At the GGA-PBEsol level, the (010) surface of HfTi2N2 [Immm] (8.2 Å film) shows a mean density of states in a window of roughly ±0.2 eV centred on E_F of 0.541 states/eV per atom.

At the optPBE-vdW level, Ag_{Ru} in TbRuGa3 [Pm-3m] (1 in every 6 substituted) (remark: doubtful) shows a total magnetization of the cell of 34.57 μB.

According to GGA-PBEsol, an ordered Ga0.5Al0.5N(010) slab [Pna21] (film 15.7 angstroms in thickness) has an E_vac − E_VBM of 5.96 eV.

According to r2SCAN+D3(BJ), a two-dimensional (2D) nanosheet of HfVSe4 [P21/m] (2-layer stack) has a mean density of states in a window of roughly ±0.2 eV centred on E_F of 0.358 states/eV per atom, a spin polarization P close to the Fermi level of 70.79 % and a largest local spin magnetic moment μ_spin of 1.368 μB.

At the LDA level, a NbRh3(111) slab [Pm-3m] (film 6.7 angstroms in thickness) shows an E_vac − E_F of 5.35 eV.

At the GGA-PBEsol level, a (11-20) slab of Ir2CoAl (~8 Å thick, outermost Al replaced by Ag) shows a magnetic moment per atom of 0.36 μB per atom.

According to r2SCAN+D3(BJ)-ATM, the (11-20) surface of La2RuAlO6 [R-3] (5.5 Å film) has a largest local spin magnetic moment μ_spin of 1.807 μB.

At the PBEsol+DMFT level, Rh_{Ta} in Ta2O5 [Pmmn] (25% Rh-doped) shows a largest long-lived d-shell local moment in the paramagnetic state of 0.224 μB and a largest instantaneous d-shell magnetic moment of 1.481 μB.

According to r2SCAN+SOC, Pd4AuIn [C2/m] has a mean density of states in a window of roughly ±0.2 eV centred on E_F of 0.417 states/eV per atom.

According to PET-OMat-S (machine-learned potential), Nb_{Sn} in fluorite-type PtSn2 (1 in every 16 substituted) has a ΔE_sub of 0.09 eV.

According to LDA, a (100) film of MnPd2Ga (about 8 Å thick ({110} on the underlying tetragonal axes)) has a magnetic moment per atom of 1.05 μB per atom.

According to r²SCAN, neutral V_{Pb} (site 2 of 4) in Pb4SnSe4Te [Cm] (30 atoms per supercell, pure elements as reference) has an energy of formation of 1.92 eV.